| Crystal | Case | Functional | Remark | Log10 of an upper bound on the high-pressure rate constant in s⁻¹ (200 °C) | Log10 of an upper bound on the high-pressure rate constant in s⁻¹ (300 °C) | Log10 of an upper bound on the high-pressure rate constant in s⁻¹ (400 °C) |
|---|---|---|---|---|---|---|
| gas-phase reaction AlMeCl2(py) → AlMeCl2 + pyridine | py: pyridine | a collision-limit estimate on ωB97M(2)//PBE0-D3(BJ) | not checked against measurements | 2.3 | 5.1 | 7.1 |
| gas-phase reaction Ga(dmamp)3 → Ga(dmamp)2 + dmamp | dmamp: 1-dimethylamino-2-methyl-2-propoxo | a collision-limit estimate on r2SCAN-D4//PBE0-D3(BJ) | not checked against measurements | -15.6 | -8.9 | -4.2 |
| gas-phase reaction ZrCp2Me2 → ZrCp2Me + Me | - | a collision-limit estimate on ωB97M(2)//PBE0-D3(BJ) | not checked against measurements | -9.9 | -5.0 | -1.5 |
| the gas-phase reaction InCl2(OAc) → InCl2 + OAc | - | a collision-limit estimate on r2SCAN-D4//PBE0-D3(BJ) | not checked against measurements | -19.8 | -12.9 | -8.1 |
| the gas-phase reaction VOF3 → VOF2 + F | - | a collision-limit estimate on r2SCAN-D4//PBE0-D3(BJ) | not checked against measurements | -39.4 | -29.5 | -22.5 |
| the gas-phase reaction AlMe2(OMe) → AlMe(OMe) + Me | - | a collision-limit estimate on CCSD(T)//PBE0-D3(BJ) | not checked against measurements | -20.1 | -13.5 | -8.8 |
| gas-phase reaction [Al(NHtBu)3]2 → 2 Al(NHtBu)3 | - | a collision-limit estimate on PBE0-D3(BJ) | not checked against measurements | -4.4 | 0.1 | 3.3 |
| gas-phase reaction [Pb(NMe2)2]2 → 2 Pb(NMe2)2 | - | a collision-limit estimate on ωB97M-V//PBE0-D3(BJ) | not checked against measurements | 3.8 | 6.7 | 8.7 |
| gas-phase reaction BCl(NMe2)2 → BCl(NMe2) + NMe2 | - | a collision-limit estimate on ωB97M(2)//PBE0-D3(BJ) | not checked against measurements | -31.6 | -22.6 | -16.2 |
| gas-phase reaction CoF2 → CoF + F | - | a collision-limit estimate on ωB97M(2)//PBE0-D3(BJ) | not checked against measurements | -40.3 | -30.4 | -23.4 |
| gas-phase reaction SiCp(OMe)3 → Si(OMe)3 + Cp | - | a collision-limit estimate on CCSD(T)//PBE0-D3(BJ) | not checked against measurements | -17.1 | -10.6 | -6.1 |
| gas-phase reaction TeBr → Te + Br | - | a collision-limit estimate on PBE0-D3(BJ) | not checked against measurements; spin-orbit coupling is treated only roughly | -10.7 | -6.3 | -3.2 |
| gas-phase reaction SnCl2(OH)2 → SnCl(OH)2 + Cl | - | a collision-limit estimate on ωB97M(2)//PBE0-D3(BJ) | not checked against measurements | -23.0 | -16.1 | -11.2 |
| gas-phase reaction CoCp(CO)(PH3) → CoCp(PH3) + CO | - | a collision-limit estimate on PBE0-D3(BJ) | not checked against measurements | 4.4 | 6.9 | 8.6 |
| gas-phase reaction NbF4(NiPr2) → NbF4 + NiPr2 | - | a collision-limit estimate on r2SCAN-D4//PBE0-D3(BJ) | not checked against measurements | -12.9 | -7.1 | -3.1 |
| gas-phase reaction Mo(CO)5(py) → Mo(CO)4(py) + CO | py: pyridine | a collision-limit estimate on ωB97M(2)//PBE0-D3(BJ) | not checked against measurements | 2.0 | 4.9 | 7.0 |